Calculated properties

Formula; Symmetry; System; Theory; Remark; Result
CrFeB₂; Pmc2₁, orthorhombic; (010) surface, 12.2 Å thick; DFT (PBEsol); -; "nearest-neighbor distance averaged over all atoms 1.930 Å; film thickness (nucleus to nucleus) 11.09 Å; smallest interatomic separation 1.680 Å"
MgZn₂S₂Se; I4̄m2, tetragonal; (100) surface, 4.0 Å thick; HSE06@PBE; -; calculated bandgap energy 3.69 eV
ordered Mg₀.₅Zn₀.₅O; P3m1, trigonal; -; DFT (r2SCAN); -; atomic volume 11.8 A^3/atom
Li4Bi2NbSbO12; Imm2; -; DFT (LDA); -; CBM effective mass 0.62 m₀
SnSi₅; P3m1, trigonal; (112̄0) surface, slab thickness 7.9 Å, H-passivated; DFT (r2SCAN); -; E_vac − E_CBM 3.43 eV
Ga2CO; R3m; -; MACE-MPA-0 (machine-learned potential); without LO-TO splitting; highest-frequency Γ mode without LO–TO splitting 572 cm^-1
In₃PAsSb; Imm2, orthorhombic; -; PET-MAD-S 1.6 (machine-learned potential); -; "VRH shear modulus G 25.24 GPa; Young's modulus (Voigt–Reuss–Hill average) 65.51 GPa; ν_VRH 0.298; hardness (Vickers, empirical estimate) 3.812 GPa; polycrystalline P-wave velocity 4.040 km/s; transverse wave speed cT in a polycrystalline solid 2.169 km/s"
ordered In₀.₅Ga₀.₅Te; P4/mmm, tetragonal; V_Ga⁰ center, vs. pure elements, 32 atoms/cell; DFT (PBE); -; energy of formation 0.51 eV